DFT results

- LuN (Fm-3m): PET-MAD-S 1.6 (machine-learned potential) ΔH_f -2.1 eV atom⁻¹; vs experimental value: formation enthalpy = -72.2 kcal/mol (NaCl type)
- Ga2AlSbAs2 (Imm2): PBE (remark: doubtful: it includes the strain energy of another functional's geometry) ΔH_f -0.3 eV atom⁻¹
- RuRhAl2 (P4/mmm): r2SCAN ΔH_f -1.0 eV atom⁻¹
- HfNb2 (P-3m1): PET-OMAD-S (machine-learned potential) ΔH_f 0.1 eV atom⁻¹
- Si3CGe2 (I-4m2): PBE (remark: doubtful: it includes the strain energy of another functional's geometry) ΔH_f 0.3 eV atom⁻¹
- In3GaScAlN6 (Cm): PET-OMAD-S (machine-learned potential) ΔH_f -0.6 eV atom⁻¹
- Cs3BrI2 (Cmmm): PBEsol ΔH_f -1.8 eV atom⁻¹
- ordered Mg0.5Cd0.5Cl2 (C2/m), atomically thin sheet, 1 layer: PBEsol+D3 ΔH_f -1.6 eV atom⁻¹
- InGa5Te6 (Cm), atomically thin sheet, 1 layer: PET-OMat-S+D3(BJ) (machine-learned potential) ΔH_f -0.2 eV atom⁻¹
- Ge2SSe (Pmn21): WC (remark: doubtful: it includes the strain energy of another functional's geometry) ΔH_f -0.3 eV atom⁻¹
- ordered Sn0.5Ge0.5Se2 (C2/m): MACE-MPA-0+D3(BJ) (machine-learned potential) ΔH_f -0.3 eV atom⁻¹
- BaSr4Ta2Nb2O15 (P3m1): PBE (remark: doubtful: it includes the strain energy of another functional's geometry) ΔH_f -2.9 eV atom⁻¹